Calculated properties

Formula & System & Theory & Remark & Vacuum level shift relative to the unmodified surface, referenced to the electrostatic potential deep in the slab [eV] \\
\hline
Ge(111), with one Cl on each top Ge atom, after adsorbing 9.6 Cl per nm² & 1.25 nm² cell & rev-vdW-DF2//r2SCAN+rVV10 & a rebuilt layer, which a real surface needn't reach; r2SCAN+rVV10 missed its lab check on level shifts & 0.45 \\
initially adsorbate-free Si(111)-(2×2) with adatoms and rest atoms, bearing 2.0 adsorbed HBr per nm² & periodic surface cell, 1.53 nm² in area & RPBE//r2SCAN+rVV10 & a rebuilt layer, which a real surface needn't reach; r2SCAN+rVV10 missed its lab check on level shifts & 0.25 \\